{"compound": "clean W(110) surface", "system": "reaction C8H20NSi* → CH2* + C7H18NSi* at a full inhibitor layer of butyl(dimethylamino)dimethylsilane (bound by SiMe2(nBu)(NMe2) → SiC8H20N* + ½ H2; 2.0 per nm²), A = 1.48 nm² per cell", "method": "rev-vdW-DF2//r2SCAN+rVV10", "remark": "r2SCAN+rVV10 missed its lab check on layers' densities and losses; the products may lie far above their lowest places", "reaction energy excluding product desorption [eV]": -0.82}
{"compound": "amorphous HfO2 with no terminating surface groups", "system": "reaction Ru(tmm)(CO)3 → Ru(tmm)(CO)2* + CO (Ru(tmm)(CO)3 = tricarbonyl(trimethylenemethane)ruthenium), supercell area 1.19 nm², p_gas = 10 Pa", "method": "transition-state theory on r2SCAN+rVV10", "remark": "this method missed its lab check on sticking probabilities; one patch of a glass that a learned potential made; the adsorbed molecule has a nearly broken bond", "log10 of the net rate per site in s⁻¹ at 150 °C, ignoring competing reactions": -3.4, "log10 of the net rate per site in s⁻¹ at 250 °C, ignoring competing reactions": -2.8, "log10 of the net rate per site in s⁻¹ at 350 °C, ignoring competing reactions": -2.5, "log10 of the net rate per site in s⁻¹ at 450 °C, ignoring competing reactions": -2.2}
{"compound": "amorphous MoO3 with 4.1 OH per nm² (a model of molybdenum's native oxide), carrying the product of Ru(chd)(CO)3 → Ru(chd)(CO)2* + CO", "system": "reaction Ru(chd)(CO)2* + H2 → RuH(chd)(CO)2* + H* (with that H on an atom that held the fragment), 1.46 nm² cell, gas at 10 Pa", "method": "transition-state theory on rev-vdW-DF2//r2SCAN+rVV10", "remark": "not checked against measurements; a spin crossing wasn't calculated; one patch of a glass that a learned potential made; the precursor's own reaction is doubtful", "k_B T² d ln k/dT for the reaction from the adsorbed state at 250 °C [eV]": 0.89, "log10[k(250 °C)/s⁻¹] for the adsorbed precursor state reacting": 3.2, "log10 of the back-reaction rate constant in s⁻¹ at 250 °C": 2.0, "log10 of the one-way (forward) rate per site in s⁻¹ at 250 °C, with no reverse reaction": -5.8}
{"compound": "bare CoSi2(111) slab with a Si-Co-Si top trilayer", "system": "reaction HfCl4 → HfCl3* + Cl* at a full inhibitor layer of butanethiol (bound by BuSH → C4H9S* + H*; 3.6 per nm²), supercell area 1.10 nm², p_gas = 10 Pa", "method": "transition-state theory on rev-vdW-DF2//r2SCAN+rVV10", "remark": "not checked against measurements; an unconfirmed saddle; the product can fall back, so it assumes a further step that takes 1 s; with estimated vibrations", "log10 of the net rate per site in s⁻¹ at 150 °C, ignoring competing reactions": -16.2, "log10 of the net rate per site in s⁻¹ at 250 °C, ignoring competing reactions": -15.6, "log10 of the net rate per site in s⁻¹ at 350 °C, ignoring competing reactions": -15.2}
{"compound": "hydroxylated m-ZrO2(-111) with 4.5 bridging OH/nm²", "system": "reaction [C2H5O]* + MoCl5 → Cl* + [C2H5O]MoCl4 at a full inhibitor layer of ethanol (bound by EtOH + OH* → C2H5O* + H2O; 4.5 per nm²), A = 1.33 nm² per cell", "method": "r2SCAN+rVV10", "remark": "not checked against measurements", "ΔE, separated reactants → separated products [eV]": -0.66}
{"compound": "bare TiN(100)", "system": "reaction GaMe3 → C3H8Ga* + H* (by C-H scission, on the surface's metal atoms; GaMe3 = trimethylgallium) at a full inhibitor layer of aniline (bound by aniline → C6H6N* + ½ H2; 4.5 per nm²), 1.78 nm² cell", "method": "optB88-vdW//r2SCAN+rVV10", "remark": "not checked against measurements; from a constrained structure, not a true saddle", "E_TS relative to the separated reactants [eV]": 1.56, "activation energy from the adsorbed state [eV]": 2.11, "change in transition-state energy due to the inhibitor (inhibited − uninhibited, most favorable site on each) [eV]": 1.06}
{"compound": "clean Ru(0001) surface", "system": "reaction [C4H9S]* + CCTBA → [C4H9S]Co2(CO)5(C6H10)* + CO (CCTBA = dicobalt hexacarbonyl tert-butylacetylene) at a full inhibitor layer of butanethiol (bound by BuSH → C4H9S* + ½ H2; 5.7 per nm²), supercell area 1.57 nm², p_gas = 10 Pa", "method": "transition-state theory on rev-vdW-DF2//r2SCAN+rVV10", "remark": "not checked against measurements; from a constrained structure, not a true saddle; the final products' energy is unknown; with estimated vibrations", "log10 of the net rate per site in s⁻¹ at 150 °C, ignoring competing reactions": -88.9, "log10 of the net rate per site in s⁻¹ at 250 °C, ignoring competing reactions": -73.1, "log10 of the net rate per site in s⁻¹ at 350 °C, ignoring competing reactions": -62.2}
{"compound": "bare W-terminated WC(0001)", "system": "reaction Ru(tmm)(CO)3 → Ru(tmm)(CO)2* + CO* (Ru(tmm)(CO)3 = tricarbonyl(trimethylenemethane)ruthenium), A = 0.88 nm² per cell", "method": "r2SCAN+rVV10", "remark": "not checked against measurements", "final-state energy with products adsorbed, relative to reactants at infinite separation [eV]": -6.00}